DFT results

At the HSE level, an Ag-on-Pb substitution in galena (lead sulfide) (Fm-3m) shows a d_min(Ag–S), q = -1 of 2.60 Å and a silver displacement from the lattice site in the -1 charge state of 0.72 Å.